Computed values

At the DFT (r2SCAN) level, the PtSi–ZnS(001) interface shows an interface energy of 1.03 J/m².
According to DFT (r2SCAN), the YSb–GaSb(110) interface has an interface energy of 0.628 J/m².
At the DFT (r2SCAN) level, the Cu–Ga2AsP(110) interface shows an interface energy of 1.10 J/m².
According to DFT (r2SCAN), the Be–GaAs(100) interface has an interface energy of 1.60 J/m².
According to DFT (r2SCAN), the HfSi2–InGaAs2(001) interface has an interface energy of 0.158 J/m².
According to DFT (r2SCAN), the WGe2–Si(100) interface has an interface energy of 1.14 J/m².
At the DFT (r2SCAN) level, the HfGe2–Si(100) interface shows an interface energy of 0.675 J/m².
According to DFT (r2SCAN), the V–Ge(100) interface has an interface energy of 0.311 J/m².